Relaxed structures from a DFT study of Fe on Ga's site next to interstitial F in GaN (P63mc)

They can include metastable forms and reference structures, such as a clean host or a free molecule. Learned potentials proposed many of the starting structures, and made any amorphous part.

A periodic cell (FFeGa77N78, net moment 4 μB), relaxed in HSE06:
157
Lattice="11.1438 -2.7574 5.1846 -1.592 -8.2721 10.3692 6.3679 -5.5148 -10.3692" pbc="T T T"
F 6.366 -5.384 -9.647
N 8.023 -6.468 -8.372
Ga 6.366 -7.347 -7.781
N 6.364 -7.356 -5.818
N 9.558 -7.358 -5.802
N 12.721 -7.353 -5.826
N 4.777 -4.593 -5.821
Ga 6.365 -9.193 -5.185
Ga 4.772 -6.436 -5.189
Ga 7.957 -6.438 -5.19
Ga 11.139 -6.432 -5.178
N 6.358 -9.205 -3.217
N 9.547 -9.192 -3.227
N 12.721 -9.194 -3.227
N 15.853 -9.224 -3.187
N 4.775 -6.439 -3.23
N 7.954 -6.44 -3.231
N 11.144 -6.433 -3.226
N 3.185 -3.679 -3.232
N 6.364 -3.678 -3.234
Ga 4.777 -10.149 -2.606
Ga 7.963 -10.112 -2.593
Ga 11.137 -10.111 -2.589
Ga 14.297 -10.128 -2.566
Ga 6.364 -7.36 -2.594
Ga 9.55 -7.353 -2.597
Ga 12.737 -7.356 -2.593
Ga 15.914 -7.352 -2.592
Ga 4.775 -4.599 -2.595
Ga 7.954 -4.6 -2.599
N 6.446 -12.813 -0.714
N 4.776 -10.22 -0.596
N 7.975 -10.096 -0.638
N 11.145 -10.109 -0.634
N 14.317 -10.122 -0.611
N 3.198 -7.383 -0.635
N 6.359 -7.381 -0.637
N 9.552 -7.35 -0.643
N 12.74 -7.356 -0.64
N 4.778 -4.607 -0.64
N 7.954 -4.605 -0.645
N 11.145 -4.597 -0.644
N 3.194 -1.843 -0.643
Fe 4.777 -11.991 0.027
Ga 14.331 -11.958 0.01
Ga 7.995 -11.929 -0.006
Ga 11.153 -11.947 0.003
Ga 6.391 -9.209 0.024
Ga 9.562 -9.182 0.003
Ga 12.734 -9.192 0.01
Ga 4.778 -6.442 0.003
Ga 7.958 -6.442 -0.004
Ga 11.147 -6.437 -0.009
Ga 14.328 -6.433 0
Ga 3.188 -3.68 0.001
Ga 6.367 -3.681 -0.004
Ga 9.548 -3.684 -0.012
Ga 1.595 -0.924 -0.003
N 7.962 -11.943 1.949
N 7.967 -6.427 1.949
N 11.148 -6.448 1.938
N 9.553 -3.678 1.939
N 9.563 -14.707 1.954
N 14.337 -11.966 1.974
N 11.143 -11.946 1.956
N 4.776 -11.811 2.024
N 3.173 -9.165 1.961
N 6.38 -9.165 1.964
N 9.552 -9.191 1.956
N 12.739 -9.199 1.963
N 1.589 -6.425 1.951
N 4.782 -6.433 1.955
N 3.195 -3.686 1.955
N 6.371 -3.676 1.95
Ga 6.372 -12.868 2.593
Ga 9.551 -12.87 2.59
Ga 12.729 -12.871 2.591
Ga 7.962 -10.108 2.599
Ga 11.143 -10.11 2.595
Ga 14.332 -10.119 2.593
Ga 4.776 -10.023 2.637
Ga 9.555 -7.351 2.591
Ga 12.738 -7.356 2.591
Ga 3.179 -7.331 2.593
Ga 6.38 -7.332 2.598
Ga 1.59 -4.584 2.585
Ga 4.783 -4.597 2.593
Ga 7.965 -4.59 2.587
Ga 11.146 -4.608 2.575
Ga 3.213 -1.855 2.615
Ga 6.373 -1.839 2.587
N 14.254 -15.567 4.468
N 6.363 -12.865 4.548
N 9.546 -12.867 4.546
N 12.719 -12.853 4.546
N 1.595 -10.109 4.545
N 11.142 -10.107 4.548
N 9.546 -7.36 4.544
N 12.748 -7.37 4.544
N 3.187 -7.346 4.543
N 6.372 -7.345 4.55
N 1.591 -4.587 4.542
N 4.776 -4.596 4.547
N 7.952 -4.593 4.54
N 11.147 -4.649 4.503
N 4.775 -10.084 4.579
N 7.956 -10.11 4.551
Ga 12.703 -14.687 5.177
Ga 14.306 -11.968 5.206
Ga 4.773 -11.939 5.18
Ga 7.954 -11.949 5.184
Ga 11.13 -11.94 5.185
Ga 3.175 -9.179 5.195
Ga 6.374 -9.179 5.198
Ga 9.549 -9.19 5.185
Ga 12.742 -9.201 5.182
Ga 1.597 -6.425 5.169
Ga 4.779 -6.431 5.187
Ga 7.964 -6.427 5.188
Ga 11.147 -6.45 5.171
Ga 3.186 -3.68 5.189
Ga 6.366 -3.676 5.188
Ga 9.551 -3.679 5.181
N 12.732 -14.7 7.132
N 7.956 -11.952 7.137
N 11.141 -11.947 7.138
N 3.179 -9.188 7.144
N 6.366 -9.193 7.147
N 9.549 -9.191 7.139
N 1.609 -6.424 7.115
N 4.777 -6.434 7.14
N 7.951 -6.443 7.141
N 11.142 -6.432 7.13
Ga 0.018 -7.347 7.73
Ga 9.55 -12.867 7.774
Ga 12.734 -12.865 7.779
Ga 1.59 -10.112 7.776
Ga 4.77 -10.113 7.772
Ga 7.958 -10.113 7.773
Ga 11.145 -10.107 7.77
Ga 3.186 -7.351 7.776
Ga 6.366 -7.355 7.779
Ga 9.551 -7.348 7.771
N 4.773 -10.117 9.724
N 7.956 -10.116 9.724
N 11.15 -10.11 9.722
N 3.203 -7.353 9.73
N 6.372 -7.352 9.732
N 9.552 -7.353 9.727
Ga 9.552 -9.196 10.343
Ga 11.144 -11.95 10.359
Ga 3.186 -9.193 10.37
Ga 6.36 -9.193 10.352
N 11.147 -11.951 12.309
N 6.356 -9.183 12.298
N 9.555 -9.203 12.293
Ga 7.948 -10.103 12.912
